We ran DFT (LDA) on NaBiCl4 (space group #12) and found that its lowest zone-centre optic mode frequency (negative when imaginary) is 42.14 1/cm. We ran LAK on FeTeS(100) (space group #31) (film 9.0 angstroms in thickness) (remark: doubtful: it includes the strain energy of another functional's geometry) and found that its surface energy σ is 0.96 J/m^2. When In2GaSb3 (space group #156) is calculated with DFT-PBEsol, the elastic stiffness constant C44 is 20.40 GPa, the Poisson's ratio (Hill) is 0.284, the Vickers hardness H_V from an empirical formula is 3.425 GPa, the isotropic aggregate V_P is 3.651 km s⁻¹, the transverse wave speed c_T in a polycrystalline solid is 2.005 km s⁻¹ and the elastic Debye temperature θ_D is 208.3 K. When B1 PbS is calculated with DFT-PBE, the highest Γ-point phonon frequency of the simulation cell is 108.8 1/cm. When VWSi4(010) (space group #65) (film 15.6 angstroms in thickness) is calculated with r²SCAN+rVV10, the D(E) averaged from about 0.2 eV below to about 0.2 eV above E_F is 0.500 states/eV per atom. When GaAlO3(11-20) (space group #148) (film 9.9 angstroms in thickness) is calculated with DFT-PBE, the surface energy σ is 1.56 J/m^2. We ran DFT-PBEsol on RuPdSi4 (space group R-3m) and found that its cell length a is 4.006 angstrom and its unit-cell edge length c is 19.76 angstrom. When the point defect Sb_{Ge} in Pd4Al3Ge (space group #146) (1 out of 4) is calculated with MACE-MPA-0 (machine-learned potential), the substitutional energy is 0.51 eV. We ran DFT-r2SCAN on Nb substituting for Zr (site 2 of 2) in HfZr3O8 (space group Amm2) (1 in 6) and found that its total spin moment m_s of the cell is 1 μ_B and its largest atomic spin magnetic moment is 0.763 μ_B. We ran LAK on the point defect V_{Sb}^0 in BaPtSb (space group #187) (supercell of 24 atoms) and found that its D(E) averaged from about 0.4 eV below to about 0.4 eV above E_F is 0.507 states/eV per atom. We ran PET-OMAD-S (machine-learned potential) on MgZrRuGa (space group F-43m) and found that its formation energy per atom is -0.33 eV atom⁻¹. When the point defect Cd_{In} in InNa3O2 (space group #47) (1 out of 4) is calculated with DFT (LDA) (remark: doubtful: it includes the strain energy of another functional's geometry), the substitutional energy is 0.13 eV. We ran PBE+D3(BJ) on ordered HfS0.5SeTe0.5 (space group #156) and found that its G_VRH is 24.83 GPa, its isotropic Young's modulus in the Voigt–Reuss–Hill (VRH) scheme is 60.14 GPa, its elastic stiffness constant C11 is 102.7 GPa, its elastic stiffness constant C12 is 18.59 GPa, its elastic stiffness constant C13 is 11.13 GPa and its elastic stiffness constant C33 is 47.66 GPa. When TiN(001) (film 10.5 angstroms in thickness) is calculated with PET-OMat-S (machine-learned potential), the surface energy σ is 1.13 J/m^2. We ran DFT-r2SCAN on In3Al4P4As3 (space group #8) and found that its calculated maximum bandgap in the neighbourhood of the Fermi energy is 1.302 eV and its calculated energy gap between occupied and unoccupied states is 1.302 eV. When LaY3Se4 (space group Pm-3m) is calculated with DFT (LDA), the D(E) averaged from about 0.4 eV below to about 0.4 eV above E_F is 0.528 states/eV per atom.